Calculated properties

* V_Si near the interface in SiO2/4H-SiC model 3, with SiO2 on both polar faces, 0.6 Å into 4H-SiC from interface 1, the Si face (0001) against SiO2, site bonded to 3 C + 1 O: DFT-r2SCAN (remark: one site in one model; the defect moves or rebonds away from this site; includes a wider rearrangement of the stack; its rebonding leaves an atom further out short of a bond; a broken-symmetry spin state; the same calculation in HSE06 missed its lab check) transition level above valence band of 4H-SiC (+2/+1) 0.64 eV, transition level above valence band of 4H-SiC (+1/0) 1.59 eV